Crystal	Symmetry	System	Theory	Remark	Result
single Cu adatom on Co(0001) with Si in a quarter of its top layer	-	-	transition-state theory on r2SCAN+rVV10 with RPBE's prefactor	not checked against measurements; the added element's arrangement is assumed	rate per path of hopping in the easiest direction (25 °C) 6.1e+09 s⁻¹; rate per path of hopping in the easiest direction (100 °C) 1.9e+10 s⁻¹; rate per path of hopping in the easiest direction (250 °C) 6.8e+10 s⁻¹
an As dangling bond (backed by one As, one Ga and one In) near the interface of Al2O3 on As-terminated In0.5Ga0.5As(001)	-	1.4 Å into the In0.5Ga0.5As from interface 2, the lower As-terminated (001) face of In0.5Ga0.5As against Al2O3, total charge +1, reaction: As-H + H in a bond of the channel → bare As + H2	r2SCAN	one path at one site in one model; the bonds that change differ from those named; more than one step, with one saddle converged; the reactants have a lower arrangement; the products have a lower arrangement; only H's modes are counted, with one too many at the saddle; not checked against measurements	zero-point correction to the forward barrier (with hydrogen) -0.070 eV; zero-point correction to the forward barrier (with deuterium) -0.050 eV; zero-point correction to the reverse barrier (with hydrogen) -0.066 eV; zero-point correction to the reverse barrier (with deuterium) -0.047 eV; zero-point correction to the reaction energy (with hydrogen) -0.004 eV; zero-point correction to the reaction energy (with deuterium) -0.003 eV
WSi$_{2}$ (tungsten disilicide)	No. 139	freestanding 0.59-nm-thick (101)-oriented thin film, 6 atomic planes, Si termination top and bottom, bulk-truncated d$_{12}$(Si–W) = 0.99 Å, 300 K, I ∥ [1$\bar{1}$$\bar{1}$]	PBEsol on rescaled r2SCAN geometries	not checked against measurements	ballistic conductance per width (Fermi level shifted by -0.2 eV) 5.16 G₀/nm; ballistic conductance per width (Fermi level shifted by -0.1 eV) 5.58 G₀/nm; ballistic conductance per width (Fermi level shifted by +0.1 eV) 5.12 G₀/nm; ballistic conductance per width (Fermi level shifted by +0.2 eV) 3.96 G₀/nm
CH$_{2}$C(CH$_{2}$)O on Pt(111)	-	-	r2SCAN+rVV10//rev-vdW-DF2	the same calculation in rev-vdW-DF2 missed its lab check	formation energy (against CH4(g), H2O(g) and H2(g)) 2.70 eV